{"compound": "monoclinic S2 Se2 V1 Zr1", "space_group": "#10", "system": "sheet, 1 layer", "method": "r2SCAN+D3(BJ)+SOC", "work function [eV]": 5.94}
{"compound": "monoclinic Fe5 Ga1 (110) surface", "space_group": "#12", "system": "10.4 Å film", "method": "DFT-r2SCAN", "mean distance to the nearest neighbour [Å]": 2.417, "distance between the film's outermost nuclei [Å]": 9.230, "shortest distance between two atoms [Å]": 2.327}
{"compound": "monoclinic Ga2 Mg3 O8 Sn1", "space_group": "#8", "system": "neutral gallium vacancy defect (site 2 of 2), 28-atom cell", "method": "DFT-PBEsol", "net spin moment of the cell [μB]": 3, "largest spin moment on one atom [μB]": 0.569}
{"compound": "orthorhombic N4 Ti1 W3", "space_group": "#44", "method": "DFT-r2SCAN", "lattice constant a [Å]": 2.859, "lattice constant b [Å]": 11.29, "lattice constant c [Å]": 4.951, "density [g/cm³]": 13.62, "mean distance to the nearest neighbour [Å]": 2.155, "shortest distance between two atoms [Å]": 2.149}
{"compound": "tetragonal Al8 In1", "space_group": "#139", "system": "neutral aluminum vacancy defect (next to 11 Al and 1 In), 27-atom cell, Al-rich", "method": "vdW-DF2", "remark": "doubtful", "defect formation energy [eV]": -0.35}
{"compound": "Na3Sn2F6Cl", "space_group": "R-3c", "system": "Pb substituting for Na (site 2 of 2), 1 in 6", "method": "r2SCAN+rVV10", "remark": "doubtful: it includes the strain energy of another functional's geometry", "substitution energy [eV]": 3.52}
{"compound": "monoclinic H3 O2 Rb1", "space_group": "#9", "system": "phosphorus-for-oxygen substitution (3-fold site), 1 in 12", "method": "SevenNet-0 (machine-learned potential)", "substitution energy [eV]": 4.38}
{"compound": "tetragonal Mn2 Si2 Y1", "space_group": "#139", "method": "PBEsol+DMFT", "largest lasting moment of a d shell in the paramagnet [μB]": 1.817, "largest instantaneous moment of a d shell [μB]": 2.536}
{"compound": "triclinic Cd1 Pb5 Se3 Te3", "space_group": "#1", "system": "neutral tellurium on the lead site (next to 5 Se and 1 Te), 24-atom cell, from the pure elements", "method": "DFT-r2SCAN", "remark": "doubtful: it includes the strain energy of another functional's geometry", "defect formation energy [eV]": 1.97}
{"compound": "V2CrS6", "space_group": "P-1", "system": "In substituting for Cr, 1 in 4", "method": "PBEsol+DMFT", "largest lasting moment of a d shell in the paramagnet [μB]": 2.688, "largest instantaneous moment of a d shell [μB]": 3.032}
{"compound": "tetragonal Hg1 Li2 Sn1 Te4", "space_group": "#121", "system": "gold-for-mercury substitution, 1 in 4", "method": "DFT-r2SCAN", "lattice constant a [Å]": 6.341, "lattice constant c [Å]": 12.97, "mean distance from the doped site to its 4 nearest neighbours [Å]": 2.747, "change in volume per atom [%]": -1.113}
{"compound": "ilmenite-type CuVO3", "space_group": "#148", "system": "yttrium-for-vanadium substitution, 1 in 8", "method": "DFT-PBEsol", "substitution energy [eV]": -0.80}
{"compound": "tetragonal Ga1 La1 Rh1", "space_group": "#129", "system": "neutral lanthanum vacancy defect, 24-atom cell", "method": "PBEsol+DMFT", "largest lasting moment of a d shell in the paramagnet [μB]": 0.042, "largest instantaneous moment of a d shell [μB]": 1.206}
{"compound": "hexagonal Mo2 Ru3 W1", "space_group": "#187", "system": "neutral molybdenum on the tungsten site, 54-atom cell, from the pure elements", "method": "DFT-PBEsol", "defect formation energy [eV]": -0.06}
{"compound": "cubic Al1 Co1 Cu1 Ta1", "space_group": "#216", "method": "r2SCAN+rVV10", "remark": "doubtful: the gap is so narrow that the bands may be crossed or inverted", "computed smallest direct gap [eV]": 0.797}
{"compound": "triclinic Cr1 Fe8 Ga3", "space_group": "#1", "system": "far pair", "method": "DFT-PBEsol", "remark": "doubtful", "density of states within about 0.4 eV of the Fermi level [states/eV per atom]": 0.923, "spin polarisation near the Fermi level [%]": -1.18, "net spin moment of the cell [μB]": 29.59, "largest spin moment on one atom [μB]": 2.157, "interaction energy of the pair (negative for attraction) [eV]": 0.147}